Computed values

Calculations on a Bi dopant on a P site (Bi(P)) in zinc-blende boron phosphide (1 in 27) with DFT-r2SCAN yield a lattice constant a of 4.567 Å, a mean distance from the doped site to its 4 nearest neighbours of 2.210 Å and a change in volume per atom of 2.315 %.